Computed values

[r2SCAN meta-GGA] Sr3P4 (P1), neutral P vacancy (7-fold site), 28-atom cell: average outward relaxation of the first-neighbor shell around the defect = -0.084 Å, largest displacement of a host atom = 0.233 Å
[DFT (PBEsol)] Li4MoCrO8 (Amm2), neutral Li vacancy (site 2 of 3), 28-atom cell: average outward relaxation of the first-neighbor shell around the defect = 0.065 Å, largest displacement of a host atom = 0.097 Å
[DFT (PBEsol)] Pt2SSe2Te (Cm, monoclinic), neutral Te vacancy (VTe), 36-atom supercell: average outward relaxation of the first-neighbor shell around the defect = -0.021 Å, largest displacement of a host atom = 0.122 Å
[DFT (PBE)] θ-Al2O3 (C2/m, monoclinic), neutral O vacancy (VO) (site 2 of 3), 30-atom supercell: average outward relaxation of the first-neighbor shell around the defect = -0.069 Å, largest displacement of a host atom = 0.147 Å
[r2SCAN meta-GGA] YSc2InN4 (R-3m, rhombohedral), neutral In vacancy (VIn), 32-atom supercell: average outward relaxation of the first-neighbor shell around the defect = 0.113 Å, largest displacement of a host atom = 0.116 Å
[DFT (PBEsol)] YSc2N3 (P-3m1), neutral Sc vacancy, 24-atom cell: average outward relaxation of the first-neighbor shell around the defect = 0.146 Å, largest displacement of a host atom = 0.154 Å
[DFT (PBE)] HfTiN2 (P2/m, monoclinic), neutral Ti vacancy (VTi) (site 2 of 2), 24-atom supercell: average outward relaxation of the first-neighbor shell around the defect = 0.091 Å, largest displacement of a host atom = 0.123 Å
[DFT (PBE)] orthorhombic tridymite (SiO2) (C2221, orthorhombic), neutral Si vacancy (VSi), 36-atom supercell: average outward relaxation of the first-neighbor shell around the defect = -0.162 Å, largest displacement of a host atom = 0.868 Å
[rev-vdW-DF2] NbWS2Se2 (P-6m2, hexagonal), neutral Nb antisite on the W site (NbW), 24-atom supercell: average outward relaxation of the first-neighbor shell around the defect = 0.030 Å, largest displacement of a host atom = 0.034 Å
[DFT (PBEsol)] PtNiAl3 (Cm), neutral Pt vacancy, under -0.5% of biaxial strain in the (11-20) plane, 30-atom cell: average outward relaxation of the first-neighbor shell around the defect = -0.043 Å, largest displacement of a host atom = 0.126 Å
[DFT (PBEsol)] delta-HAlO2 (Pmn21, orthorhombic), neutral O vacancy (VO) (site 2 of 2), 32-atom supercell: average outward relaxation of the first-neighbor shell around the defect = -1.176 Å, largest displacement of a host atom = 1.177 Å
[DFT (PBE)] Cd4Hg2STe5 (P3m1, trigonal), neutral Cd vacancy (VCd) (site 4 of 4), 36-atom supercell: average outward relaxation of the first-neighbor shell around the defect = -0.208 Å, largest displacement of a host atom = 0.660 Å
[r2SCAN meta-GGA] BaHfS3 (I4/mcm), neutral Hf vacancy, 30-atom cell: average outward relaxation of the first-neighbor shell around the defect = -0.082 Å, largest displacement of a host atom = 0.469 Å
[r2SCAN meta-GGA] CoBi (P63/mmc, hexagonal), neutral Bi vacancy (VBi), 32-atom supercell: average outward relaxation of the first-neighbor shell around the defect = 0.049 Å, largest displacement of a host atom = 0.098 Å
[rev-vdW-DF2] PdSeS (Pca21), neutral S vacancy, 24-atom cell: average outward relaxation of the first-neighbor shell around the defect = -0.151 Å, largest displacement of a host atom = 0.479 Å
[DFT (PBE)] Li2TaNbO6 (R3, rhombohedral), neutral Nb vacancy (VNb), 40-atom supercell: average outward relaxation of the first-neighbor shell around the defect = 0.291 Å, largest displacement of a host atom = 0.826 Å
[DFT (PBE)] Cs2CoNiCl6 (P-3m1, trigonal), neutral Cl vacancy (VCl), 30-atom supercell: average outward relaxation of the first-neighbor shell around the defect = 0.170 Å, largest displacement of a host atom = 0.212 Å
[DFT (PBEsol)] SnSiO4 (P2, monoclinic), neutral Sn vacancy (VSn) (site 1 of 2), 36-atom supercell: average outward relaxation of the first-neighbor shell around the defect = -0.314 Å, largest displacement of a host atom = 0.983 Å
[DFT (PBEsol)] In4SbAs3 (P-43m, cubic), neutral As antisite on the In site (AsIn), 32-atom supercell: average outward relaxation of the first-neighbor shell around the defect = -0.039 Å, largest displacement of a host atom = 0.178 Å
[DFT (PBE)] Al3GaO6 (R3, rhombohedral), neutral O vacancy (VO) (site 1 of 2), 40-atom supercell: average outward relaxation of the first-neighbor shell around the defect = -0.067 Å, largest displacement of a host atom = 0.545 Å
[DFT (PBEsol)] Sn3SiGe4 (P3m1, trigonal), neutral Ge vacancy (VGe) (site 3 of 4), 32-atom supercell: average outward relaxation of the first-neighbor shell around the defect = -0.531 Å, largest displacement of a host atom = 2.215 Å
[r2SCAN meta-GGA] AlB2-type NbB2 (P6/mmm), neutral Nb vacancy, 24-atom cell: average outward relaxation of the first-neighbor shell around the defect = -0.044 Å, largest displacement of a host atom = 0.045 Å
[DFT (PBEsol)] SrMgSe2 (R-3m), neutral Se vacancy, under -1.5% of biaxial strain in the (0001) plane ({111} on the underlying cubic axes), 28-atom cell: average outward relaxation of the first-neighbor shell around the defect = -0.059 Å, largest displacement of a host atom = 0.069 Å
[DFT (PBEsol)] SiGe5N8 (Pm, monoclinic), neutral Ge vacancy (VGe) (site 4 of 5), 28-atom supercell: average outward relaxation of the first-neighbor shell around the defect = 0.012 Å, largest displacement of a host atom = 0.190 Å